First-principles data

| Compound | System | Method | Remark | Segregation energy from the ninth to the third atomic layer (between the dimer rows), negative if favourable [eV] | Segregation energy from the ninth to the fourth atomic layer (between the dimer rows), negative if favourable [eV] | Sixth-layer segregation energy, referenced to the ninth layer, negative if favourable [eV] |
|---|---|---|---|---|---|---|
| clean Si(001) 2×1 surface terminated by two atomic layers of Ge | neutral Te atom on Si's site, 2.36 nm² cell | HSE06-D3(BJ)//r2SCAN+rVV10 | r2SCAN+rVV10 missed its lab check; its electronic state is in doubt; may include the trapping of the dopant's carrier | -1.01 | -0.74 | -0.19 |